DFT results

Task: estimate the PBE0-D3(BJ) on r2SCAN+rVV10 geometries result for one Ne atom in SiO2 (amorphous, ordinary density, from bond switching) (remark: the same calculation in r2SCAN+rVV10 missed its lab check on average over such films; the glass is a bond-switching model; in some cells the top is approximate, as no saddle converged).
Answer: activation energy for permeation, from the gas phase to the top of the easiest path through the glass (median of 5 cells) 0.26 eV and 5-cell median of the bottleneck energy on the easiest diffusion path through the glass, relative to the most stable site 0.32 eV

Q: What does rev-vdW-DF2 on r2SCAN+rVV10 geometries give for one CH4 molecule in porous organosilicate glass (SiCOH) with two methyl groups to three Si (modelled as Si27C18O45H54) (at one cell's bottleneck, centred 2.66 Å from the nearest atom of the undisturbed glass, closest contact H to H 2.25 Å) (remark: not checked against measurements; the glass is a bond-switching model; one of the path's saddles is unconfirmed, so the barrier may be too low)?
A: The bottleneck energy of the easiest permeation path through the glass, relative to the permeant in vacuum is -0.15 eV and the diffusion barrier (highest point on the lowest-barrier path through the glass, relative to the lowest-energy site) is 0.11 eV.